- Ga4C3 in R-3m, (0001) in-plane biaxial strain of -0.8%: HISS calculated electronic band gap 1.46 eV